DFT results

the reaction AlH(N(CH3)3)* → Al(N(CH3)3)* + H* on Al/Co-terminated CoAl(110) | harmonic transition-state theory on optB88-vdW//rev-vdW-DF2 (remark: the same calculation in rev-vdW-DF2 missed its lab check on barriers) | log10 k_f(200 °C) in s⁻¹: 13.0 | log10 k_f(300 °C) in s⁻¹: 13.1 | log10 k_f(400 °C) in s⁻¹: 13.1 | common logarithm of the rate constant of the back reaction in s⁻¹ per site, at 300 °C and unit coverages: 10.9
Mo(CO)6 on an a-SiO2 slab with surface densities of 2.1 trimethylsiloxy and 2.1 OH per nm², undissociated, 0.69 molecules/nm² | r2SCAN+rVV10 (remark: one small patch, and a learned potential made the glass; the surface is metastable, as it has a lower form) | distortion energy of the surface on adsorption: 0.03 eV | adsorbate preparation energy: 0.02 eV | interaction energy between the distorted adsorbate and distorted surface: -0.74 eV | nonlocal correlation contribution to the adsorption energy (dispersion): -0.52 eV
polar Pca2₁ phase of ZrO2 with 6.25 cat.% Ni and compensating vacancies on 3.12% of O sites, no applied stress, one SQS realization with cell contents Zr30Ni2O62 | r2SCAN+rVV10 | effective coordination number (ECN) of Ni: 5.0 | mean bond length at Ni sites: 2.055 angstrom | effective coordination number (ECN) of Zr: 6.5 | mean bond length at Zr sites: 2.138 angstrom | effective coordination number (ECN) of O: 3.4 | mean bond length at O sites: 2.134 angstrom
Ruddlesden-Popper Sr3Ti2O7 with 4 Ba for Sr in 2 formula units, lowest arrangement found, stress-free, space group Fmm2, the ideal Ruddlesden-Popper cell's axes a ≤ b, single domain at 0 K and fixed strain | PBEsol (remark: the same calculation in r2SCAN+rVV10 missed its lab check; functionals disagree over twofold along one direction; functionals disagree on whether it's polar; the cell is polar, so this may be a frozen ferroelectric's response) | mean zero-frequency dielectric permittivity ε(0): 123 | static relative permittivity along the a axis: 170 | static ε_r along b: 170 | static dielectric constant along c: 28.5
isolated Pt⁰–Pt⁰ atom pair, ΔE = E_pair − ΣE_atom, lowest electronic state identified | scalar-relativistic PBE0 (remark: not checked against measurements) | interaction energy ΔE_int at 0.45 Å: 7959.6 eV | interaction energy ΔE_int at 0.5 Å: 5526.3 eV | interaction energy ΔE_int at 0.6 Å: 2841.1 eV | interaction energy ΔE_int at 0.7 Å: 1575.9 eV | interaction energy ΔE_int at 0.8 Å: 910.4 eV | interaction energy ΔE_int at 0.9 Å: 540.7 eV
Al (space group Fm-3m), free-standing 2.66 nm diameter [110] nanowire, 99 atoms per repeat | r2SCAN | Fermi-level DOS per atom: 0.360 states/(eV atom)
Hf(NEtMe)4 adsorbed on hydroxylated bixbyite Y2O3(111), with 3.1 bridging OH per nm², undissociated, 0.52 molecules/nm² | r2SCAN+rVV10 (remark: at best metastable, as a reacted form is lower in r2SCAN+rVV10; a bond of the surface opens) | length of the shortest adsorbate-to-surface N-Y bond: 2.64 angstrom | length of the shortest adsorbate-to-surface Hf-O bond: 2.12 angstrom | min. d(H···N), H-bond with surface O-H as the donor: 1.93 angstrom | largest adsorption-induced change in Hf-N bond length: 0.141 angstrom | largest adsorption-induced change in C-N bond length: 0.020 angstrom | largest adsorption-induced change in C-H bond length: -0.016 angstrom
monoclinic HfO2 (space group P21/c), H on O's site, on the 4e site with 3 Hf + 1 O neighbours at a mean 2.19 Å | HSE06 | shortest H–Hf bond length, q = +1: 2.09 angstrom | off-centre displacement of the H atom at charge +1: 0.06 angstrom | shortest H–Hf bond length, q = 0: 2.09 angstrom | off-centre displacement of the H atom at charge 0: 0.13 angstrom | shortest H–Hf bond length, q = -1: 2.02 angstrom | off-centre displacement of the H atom at charge -1: 0.48 angstrom
cubic diamond (carbon), Be_{C} defect, most stable geometry for each charge state | r2SCAN (remark: the spin is unsure) | trap level E_t − E_v (-/0): 0.72 eV | pressure coefficient of the (0/-1) charge transition level with respect to the valence band edge: -1 meV/GPa | shift per unit pressure of the (0/-1) trap depth measured from the conduction band edge, E_C − E_T: 6 meV/GPa
IGZO (space group P2/m, No. 10), (Li_{Zn}–F_{O}) defect complex, Ga and Zn ordered in rows, charge +2, spin 1, on the O site with 3 In and 1 Zn at a mean 2.12 Å, about C1 symmetry, nucleus: O with 1 Ga at 1.91 Å, 1 Li at 1.96 Å and 1 Zn at 2.03 Å, with the most spin, mean of 2 alike | PBEsol on HSE06 geometries | isotropic hyperfine parameter a for ¹⁷O: -10.2 MHz | A_dip(¹⁷O) (A∥ = A_iso + 2A_dip): -36.3 MHz | ¹⁷O quadrupolar coupling constant C_Q: -5.62 MHz | local spin population from Voronoi analysis: 0.490 electrons
monoclinic Nb6C5 (space group C2/m), r2SCAN structure, axes c < a < b | LAK + Boltzmann transport with a constant mean free path (remark: the same calculation in r2SCAN missed its lab check) | apparent charge-carrier density from the modulus of the mean Hall constant at 295 K: 2.12 ×10²² cm⁻³ | μ_H/λ at 295 K (mean free path λ in nm): 1.79 cm²/Vs
Al(CH3CH(CH2)CH3)F2(ads) on NiAl(110) terminated by a mixed Al/Ni layer | RPBE//rev-vdW-DF2 (remark: the same calculation in rev-vdW-DF2 missed its lab check) | surface binding energy of the adsorbate, E_b (negative if bound): -0.88 eV | formation energy (reference phases: Al(s), CH4(g), HF(g), H2(g)): -0.28 eV
bare TiN(100) versus amorphous SiO2 with 4.1 OH per nm², initial uptake of bis(ethylbenzene)molybdenum after the inhibitor aniline (100 Pa; a layer with a one-molecule gap in each cell wherever it stays), P_prec = 10 Pa | transition-state theory on optB88-vdW//r2SCAN+rVV10 (no better than guessing on published processes) (remark: r2SCAN+rVV10 missed its lab check on sticking probabilities; first steps on ideal surfaces, not a film's selectivity; one patch of a glass that a learned potential made; the limits are for a further step that takes 1 s or no time; the slab has a lower form; this approach missed its lab check on selectivity; uptake on SiO2 is rough; uptake on TiN(100) is rough) | lower limit of lg(r_TiN(100)/r_SiO2) at 150 °C: -12.9 | lower limit of lg(r_TiN(100)/r_SiO2) at 250 °C: -9.5 | lower limit of lg(r_TiN(100)/r_SiO2) at 350 °C: -8.0 | upper bound of the log10 uptake-rate ratio of TiN(100) to SiO2 at 150 °C: -9.7 | upper bound of the log10 uptake-rate ratio of TiN(100) to SiO2 at 250 °C: -5.2 | upper bound of the log10 uptake-rate ratio of TiN(100) to SiO2 at 350 °C: -2.1
the gas-phase reaction RhI3 + NH3 → RhI2(NH2) + HI | ωB97M-V//PBE0-D3(BJ) (remark: not checked against measurements; a ground state's spin is unsure) | reaction enthalpy ΔH_r at T = 298 K: 86.3 kJ/mol | Gibbs free energy change of the reaction at 298 K and 1 bar: 85 kJ/mol | Gibbs free energy change of the reaction at 500 K and 1 bar: 83 kJ/mol | Gibbs free energy change of the reaction at 700 K and 1 bar: 80 kJ/mol
non-crystalline In–Ga–Zn oxide with [In]:[Ga]:[Zn] = 3:1:2, O atom (bonded to 1 In, 1 Ga and 1 Zn at 1.85 to 2.16 Å), quenched sample no. 7, free of defects | HSE06 on r2SCAN geometries (remark: such values missed their lab check; a learned potential made the glass) | C_Q (e²qQ/h) of ¹⁷O: 4.74 MHz
hydroxylated anatase TiO2(001) surface (4.7 terminal OH/nm²), N atom (in C6H18N3Ti; bonded to 2 C and Ti; one of 3 alike) of the adsorbed product of the step O-H* + Ti(NMe2)4 → O-Ti(NMe2)3* + HNMe2, θ = 0.78 nm⁻² | PBEsol ΔSCF on r2SCAN+rVV10 geometries (remark: its lab check passed, but had no case like this; the real surface's full reconstruction is left out; the product may have lower forms) | N 1s core ionization energy (relative to the vacuum level of the surface with no adsorbate, calibrated using one experimental peak): 403.23 eV
the gas-phase dissociation MnCl(CO)5 → MnCl(CO)4 + CO | B2GP-PLYP-D3(BJ)//ωB97X-D3(BJ) (remark: not checked against measurements) | bond dissociation energy (BDE) at 0 K: 1.31 eV
an O vacancy with added 2 H near the interface of amorphous Al2O3 on amorphous InGaZn4O7, 0.7 Å into the amorphous Al2O3 from interface 1 | HISS (remark: one site in one model; a metastable level in HSE06; the same calculation in HSE06 missed its lab check) | Fermi level above the amorphous InGaZn4O7 VBM at which charge states +1 and 0 have equal formation energy: 0.71 eV
Ce-doped monoclinic ZrO2 (P21/c) with 12.5% of cation sites substituted, in-plane lattice fixed to the polar phase's (111) plane at +2% biaxial strain, most stable orientation of this phase, one Zr28Ce4O64 special quasirandom structure | LDA (remark: not checked against measurements) | minimum pseudocubic lattice parameter: 4.988 angstrom | intermediate pseudocubic lattice parameter: 5.108 angstrom | length of the longest pseudocubic cell edge: 5.338 angstrom
the gas-phase reaction WOCl → WO + Cl | RPBE//PBE0-D3(BJ) (remark: spin-orbit coupling is treated only roughly; a ground state's spin is unsure) | reaction enthalpy Δ_rH at T = 298 K: 431.4 kJ/mol
O_ads on the S surface of free-standing monolayer 2H-MoSSe (Janus) | HSE06 (remark: such sites, shapes and spins missed their lab check) | total magnetic moment (spin only) in charge state 0: 0.0 μ_B | nearest-neighbor O–S distance in charge state 0: 1.46 angstrom | height of the O atom above the outermost atomic plane (q = 0): 1.38 angstrom | atomic charge of O by Bader partitioning, total charge 0: -1.25 e
amorphous In-Zn oxide (In:Zn = 1:1), O atom (neighbours Zn at 1.93 Å (which has 5 O), Zn at 1.98 Å (4 O), Zn at 2.01 Å (4 O), In at 2.25 Å (6 O)), defect-free, quenched sample 3, 1 eV broadening, energy scale calibrated to ZnO's measured peak | r2SCAN with half a core hole (remark: not checked against measurements; a learned potential made the glass) | O K-edge XANES peak height (absolute cross section, peak 1 of 3): 0.97 Mb | absolute height of the 2nd of 3 peaks in the oxygen K-edge absorption spectrum: 1.24 Mb | O K-edge NEXAFS cross section at the 3rd of 3 maxima: 0.48 Mb
aluminum antimonide, W_{i} defect | DD-RSH-CAM (remark: a lower state may be missing; spin-orbit coupling matters here, and is left out; a less sure level; less sure for a partly filled d or f shell; this method missed its lab check) | trap level E_t − E_v (0/+): 0.62 eV | trap depth E_c − E_t (0/+): 1.17 eV
NiCuSb2 (space group P-3m1) | r2SCAN (remark: not checked against measurements) | contribution of open sheets to the total Fermi surface area: 100 %
aqueous oxidation of the Si-B bond of SiH2(OH)-BH3⁻ (a cluster model of boron-doped silicon) by HO2⁻, 3 extra explicit H2O, [etchant] = 1 M, multistep oxidation, not the lowest path found | r2SCAN-D4/SMD//B3LYP-D4 (remark: this method missed its lab check; continuum solvation is poor at so high a charge) | maximum Gibbs energy rise from the reactants or any minimum to a later transition state at 25 °C: 49.2 kJ/mol
CCN surface species on a NiSi2(111) slab with silicon termination | rev-vdW-DF2 (remark: this method missed its lab check) | formation energy w.r.t. CH4(g) + NH3(g) + H2(g): 4.60 eV
copper (space group Fm-3m, No. 225), substrate-free layer, 1.07 nm thick, parallel to the (100) plane, 6 atomic layers thick, top surface covered by an ordered fluorine overlayer at 7.8 atoms nm⁻² | r2SCAN | relaxed interlayer spacing d_1,2 (layers numbered from the top): 1.773 angstrom | relaxed interlayer spacing d_2,3 (layers numbered from the top): 1.804 angstrom | relaxed interlayer spacing d_3,4 (layers numbered from the top): 1.795 angstrom
reaction of Ga(CH3)3 with SiH2Cl2 to form Ga(SiHCl2)(CH3)2 and CH4 in the gas phase | ωB97X-D3(BJ) | interatomic distance R(Ga-Si) of the newly created bond in the first product: 2.40 angstrom | Mayer bond order of the new Ga-Si bond in the first product: 0.84 | q_Ga (Hirshfeld, product 1): 0.44 e | interatomic distance R(H-C) of the newly created bond in the second product: 1.10 angstrom | H-C Mayer BO (bond formed, product 2): 1.00
β-Si3N4(0001) covered with NH2 (6.0 nm⁻²) and NH (6.0 nm⁻²), band of the bend of NH bonded to two Si (the lower in wavenumber of 2 such; one mode per cell) at the reacting site before the step N-H* + Hf(NMe2)4 → N-Hf(NMe2)3* + HNMe2, computational cell 1.5 nm² in area | PBEsol (remark: such values missed their lab check in r2SCAN+rVV10) | wave number (harmonic): 821 cm^-1
dissociation of adsorbed CH3CH2CH3 into adsorbed CH3CHCH3 and H on Si/Ti-terminated C54 TiSi2(131) (a < b < c setting) | r2SCAN+rVV10//rev-vdW-DF2 (remark: not checked against measurements) | energy change of the surface reaction, each species adsorbed on its own: 0.27 eV
pristine W(110), MoO2Cl2 adsorbed on a full inhibitor layer of butanethiol (bound by BuSH → C4H9* + S* + ½ H2; 2.7 per nm²), 1.48 nm² of surface per supercell | transition-state theory on r2SCAN+rVV10 (remark: not checked against measurements; the adsorbed precursor is ionized, so this holds only at about one per cell; with estimated vibrations) | Arrhenius activation energy of molecular desorption at 400 °C: 0.78 eV | log10 of the pre-exponential factor for molecular desorption in s⁻¹ at 400 °C: 16.4 | common logarithm of k_des in s⁻¹ for the molecularly adsorbed species leaving intact at 250 °C: 8.8 | common logarithm of k_des in s⁻¹ for the molecularly adsorbed species leaving intact at 400 °C: 10.6 | common logarithm of k_des in s⁻¹ for the molecularly adsorbed species leaving intact at 550 °C: 11.6
amorphous Ga-Zn mixed oxide with a molar Ga-to-Zn ratio of 1:5, Zn atom (bonded to 4 O; 3.67 Å from the defect) at interstitial H (charge -1; as a hydroxyl; nearest metals Zn at 2.4 Å, Zn at 2.4 Å, Zn at 2.6 Å, Zn at 2.6 Å and Zn at 3.3 Å) | HSE06 on r2SCAN geometries (remark: such values missed their lab check; a learned potential made the glass; it may ionize in a larger cell; metals trap two of the electrons, and in HSE06 such forms are almost never as stable as charge +1; includes a lasting rearrangement of the glass) | ⁶⁷Zn NQCC (C_Q): -25.4 MHz